DFT results

Q: What does PBEsol give for the yttrium titanium molybdenum oxide Y2TiMoO8 (I-4) (remark: doubtful)?
A: The orientationally averaged effective hole mass (harmonic average) is 2.362 m₀.

Q: What does BEEF-vdW give for the strontium gallium phosphide SrGaP (P3m1)?
A: The orientationally averaged effective hole mass (harmonic average) is 0.329 m₀, the Voigt–Reuss–Hill shear modulus is 25.42 GPa, the polycrystalline Young's modulus (Hill) is 62.82 GPa, the C11 is 76.16 GPa and the C12 is 21.75 GPa.

Task: estimate the r2SCAN result for Cu3VO3Te (R3m).
Answer: orientationally averaged effective hole mass (harmonic average) 2.143 m₀

Q: What does HLE17 give for Ca4F2O3 (C2/m) (remark: doubtful)?
A: The orientationally averaged effective hole mass (harmonic average) is 2.102 m₀.

Q: What does r2SCAN give for YMoN3 (Ama2)?
A: The orientationally averaged effective hole mass (harmonic average) is 0.832 m₀.

Q: What does r2SCAN+D4 give for the magnesium cadmium zinc sulfide Mg2CdZnS4 (P-4m2) (remark: doubtful)?
A: The orientationally averaged effective hole mass (harmonic average) is 0.591 m₀.

Task: estimate the AM05 result for Cl2HgO2Sr2 (C2/m) (remark: doubtful).
Answer: orientationally averaged effective hole mass (harmonic average) 3.078 m₀

Task: estimate the optB88-vdW result for the zirconium tin platinum sulfide Zr2SnPtS8 (P3m1).
Answer: orientationally averaged effective hole mass (harmonic average) 1.811 m₀

Q: What does HLE16 give for SSeTe2Zn4 (R3m)?
A: The orientationally averaged effective hole mass (harmonic average) is 0.409 m₀.

Task: estimate the r2SCAN+D3(BJ)-ATM result for the cadmium mercury beryllium telluride CdHg2BeTe4 (I-4).
Answer: orientationally averaged effective hole mass (harmonic average) 0.165 m₀

Q: What does r2SCAN give for Be4Cd2S5Se (R3m)?
A: The orientationally averaged effective hole mass (harmonic average) is 0.745 m₀.

Q: What does OFR2 give for ordered Ba0.5Sr0.5As (P-6m2) (remark: doubtful: the gap is so narrow that the bands may be inverted)?
A: The orientationally averaged effective hole mass (harmonic average) is 0.722 m₀.